First-principles data

[DFT (PBEsol)] orthorhombic Ni2Si in #62, carbon atoms inserted at random interstitial positions, 6.2 per 100 lattice sites: N(E_F) = 0.44 states/(eV atom)
[r²SCAN+rVV10 with HSE06 band edges] rhombohedral Bi2Te3, Si_i (remark: a lower state may be missing; this method missed its lab check on levels): no-phonon line energy for hole trapping by the defect in charge state +3 = 0.49 eV, Franck–Condon relaxation energy on hole trapping by the +3 charge state = 0.21 eV, ⟨ħω⟩ (h⁺ capture, initial q = +3) = 14 meV, Huang–Rhys factor S (lower bound, hole capture, q = +3) = 14.9, classical activation barrier to radiationless hole capture at a centre of charge +3 = 0.09 eV, PL FWHM (300 K, hole capture, initial charge +3) = 0.25 eV
[PBEsol on r²SCAN+rVV10 geometries] a shorted capacitor of polar (Pca21) HfO2 (001) between Si-ended NiSi2(001) electrodes, 8 cation planes thick, fluorite-type NiSi2 strained to fit the film, abrupt single-domain model, polarization counted from cubic fluorite (remark: not checked against measurements; the electrode is strained by up to 6.7%; an electrode reconstructed): out-of-plane electric field in the film (negative when opposite to the polarization) = -0.5 MV/cm
[r²SCAN on HSE06 geometries] hafnon (HfSiO4), Ti_Hf-N_O pair, charge 0, spin 1/2, about Cs symmetry, nucleus: O with 1 Si at 1.62 Å, 1 Hf at 2.09 Å and 1 Ti at 2.26 Å, 2.75 Å from the atom with the most spin, mean of 2 alike (remark: in a test radical the isotropic part was over 25% off the all-electron value): isotropic hyperfine interaction with the oxygen-17 nucleus = -4.51 MHz, uniaxial hyperfine constant b of the oxygen-17 nucleus (A∥ = a + 2b) = -2.73 MHz
[PBEsol ΔSCF on r²SCAN+rVV10 geometries] (101) surface of α-cristobalite SiO2 with a single-silanol density of 4.9 nm⁻², O atom (in C3H9O4Si; bonded to C and Si; accepting an H bond from O) of the adsorbed product of the step O-SiMe2(OMe)* + O3 → O-SiMe(OMe)(OOOMe)* (earlier: SiMe2(OMe)2 binds at O-H and loses OMe as MeOH), coverage 0.61 per nm² (remark: its lab check passed, but had no case like this; the product may have lower forms): binding energy E_b of the oxygen 1s level with respect to the vacuum level of the surface without adsorbates (calibrated to one measured line) = 538.61 eV, O 1s CLS relative to the substrate component = 0.66 eV
[r2SCAN meta-GGA] wurtzite AlN, Va_Al-Si_Al pair, net spin 2 μB at charge +2 and 3 μB at charge +1, in a metastable form at charge +2 (remark: may be a broken-symmetry spin state; the spin is unsure; the pair isn't bound at some charges; one charge would lose its carrier to a band; from an extrapolated curve; such values missed their lab check): Franck–Condon relaxation energy in charge state +2 after a vertical transition from charge state +1 = 0.52 eV, dimensionless Huang–Rhys coupling constant S for the defect relaxing in charge state +2 from its charge +1 geometry = 7.9
[rev-vdW-DF2] solid Os2(C5HF6N2)2(CO)6 (C5HF6N2 has SMILES FC(F)(F)c1cc(C(F)(F)F)[n-]n1), molecular crystal, space group P-421m, 2 formula units per primitive cell (remark: this method missed its lab check on differences between like compounds; melting and decomposition are ignored; this method overstates metal-organics' vapor pressures, on average over tenfold; this functional's sublimation energies depend on the pseudopotentials): base-10 logarithm of the vapor pressure in Pa at 75 °C = 0.3, base-10 logarithm of the vapor pressure in Pa at 125 °C = 2.6, base-10 logarithm of the vapor pressure in Pa at 175 °C = 4.3
[r²SCAN+rVV10//rev-vdW-DF2] the reaction CH3C(CH2)CH3* → CH3C(CH)CH3* + H* on Al-terminated D023-ZrAl3(110) (remark: not checked against measurements): reaction energy at infinite separation of the adsorbed species = -0.05 eV
[r²SCAN + T-matrix and Boltzmann transport] alpha-Al2O3, Co_i, charge +1, 2 unpaired electrons, no free-carrier scattering, 1e20 defects/cm³ (remark: this method missed its lab check on dopants that give free carriers; the defect's scattering is probably a little low; leaves out scattering by the defect's spin or reorientation): lattice thermal conductivity perpendicular to the c axis at 300 K = 29.6 W/m-K, lattice contribution to the thermal conductivity in the c direction at 300 K = 31.1 W/m-K
[r2SCAN meta-GGA] wurtzite GaN in P63mc, Fe on Ga's site next to Si on Ga's site, charge 0, C1 symmetry, local vibrational mode: the 4th highest of 8, mainly a stretch of N-Si (remark: may lie within the host's longitudinal optical band): harmonic wavenumber ν̃ = 758 cm^-1, wavenumber ν̃ in the harmonic approximation (Si-30 replacing Si-28 on the defect's Si site) = 754 cm^-1
[LAK on r²SCAN geometries] In-Ga-Zn oxide (amorphous, 3:1:1 metal atomic ratio), In atom (bonded to 5 O at 2.07 to 2.23 Å), defect-free, quenched sample 6 (remark: such values missed their lab check, which had only other elements; a learned potential made the glass): C_Q(¹¹⁵In) = -160 MHz
[HSE06 on r²SCAN geometries] amorphous InGaO_x (In/Ga = 1/1), O atom (bonded to 1 In and 2 Ga; 2.51 Å from the defect) at interstitial H (charge +1; as a hydroxyl; nearest metals In at 2.5 Å, Ga at 2.5 Å, Ga at 2.7 Å, Ga at 3.1 Å and Ga at 3.1 Å) (remark: such values missed their lab check; a learned potential made the glass; includes a lasting rearrangement of the glass): ¹⁷O quadrupole coupling constant (C_Q) = 4.16 MHz